Computed values

When the (111) face of cubic Zn23Zr6Si (No. 225) is calculated with learned potential, on a structure that it relaxed and DFT didn't, the chlorine adsorption energy predicted by a machine-learning interatomic potential on a structure optimised by the potential rather than by DFT is -2.68 eV, the ML-potential ΔE_ads(OH) on the ML-relaxed, not DFT-relaxed, structure is -1.94 eV and the MLIP adsorption energy of Cl relative to that of OH (MLIP-relaxed structure, no DFT relaxation) is -0.74 eV.
When the (110) surface of Ti5Te4 (I4/m) is calculated with learned potential, on a structure that it relaxed and DFT didn't, the chlorine adsorption energy predicted by a machine-learning interatomic potential on a structure optimised by the potential rather than by DFT is -1.44 eV.